1. intermetallic AgAu5Cu10 (space group Immm): PBEsol+D3(BJ) (remark: doubtful: it includes the strain energy of another functional's geometry) energy relative to the composition-weighted average of Au3Cu5 and Ag3Cu5 in their Cmmm forms -25.76 meV/atom